Calculations on the surface reaction CH3OH_ads → CH3_ads + OH_ads on Mo(321) with a Cl precoverage of 7.2 × 10¹⁴ atoms/cm² (lateral cell area: 1.11 nm²) with harmonic transition-state theory on r2SCAN+rVV10//rev-vdW-DF2 (remark: the same calculation in rev-vdW-DF2 missed its lab check on clean surfaces' barriers; any barrier to entering the layer is left out) yield a log10 of the unblocked reaction probability per gas-surface encounter at 300 °C (no blocking by the layer) of -1.1. With harmonic transition-state theory on r2SCAN+rVV10//rev-vdW-DF2, we obtain for CH3CH2OH* dissociation to CH3CHOH* and H* on the Rh(111) surface at a Cp precoverage of 1.9 nm⁻² (lateral cell area: 1.57 nm²) (remark: the same calculation in rev-vdW-DF2 missed its lab check on clean surfaces' barriers; any barrier to entering the layer is left out; the slab's lower magnetic state isn't used) a log10 of the unblocked reaction probability per gas-surface encounter at 300 °C (no blocking by the layer) of -1.3. Calculations on HCOOH(a) → COOH(a) + H(a) on Ru(0001) precovered with 1.3 1,5-COD/nm² (1.59 nm² cell, cod: 1,5-cyclooctadiene) with harmonic transition-state theory on rev-vdW-DF2 (remark: this method missed its lab check on clean surfaces' barriers; any barrier to entering the layer is left out) yield a log10 of the unblocked reaction probability per gas-surface encounter at 300 °C (no blocking by the layer) of -0.1. Calculations on the elementary step CH3CH2OH* → CH3CH2O* + H* on CO-covered Ir(111) with 7.8 preadsorbed CO per nm² (lateral cell area: 1.03 nm²) with harmonic transition-state theory on r2SCAN+rVV10//rev-vdW-DF2 (remark: the same calculation in rev-vdW-DF2 missed its lab check on clean surfaces' barriers; the layer rearranges into a higher form than its reference, and a lower one may exist; any barrier to entering the layer is left out) yield a log10 of the unblocked reaction probability per gas-surface encounter at 300 °C (no blocking by the layer) of -3.5.